Calculated properties

Task: estimate the DD-r²SCANH with spin-orbit coupling result for RbSnF<sub>3</sub> in R-3.
Answer: bandgap difference (lowest direct − fundamental, DD-r2SCANH) 0.31 eV

Task: estimate the r2SCAN meta-GGA result for a KYTe<sub>2</sub>(0001) slab in R-3m.
Answer: surface energy per unit area 0.42 J m⁻²

Q: What does DFT-LDA give for the B interstitial (B<sub>i</sub>) in Ti<sub>3</sub>NbC<sub>2</sub> in R-3m?
A: The binding energy (BE) of one additional B atom is 1.09 eV, the lattice volume expansion due to a single boron interstitial is 7.8 Å3 and the difference in total cell magnetic moment (with minus without one interstitial B atom) is 0.00 Bohr magnetons.

Q: What does r2SCAN meta-GGA give for Zr<sub>6</sub>RhTe<sub>2</sub> in P-62m?
A: The elastic shear modulus is 61 GPa and the Young's modulus (Y) is 156 GPa.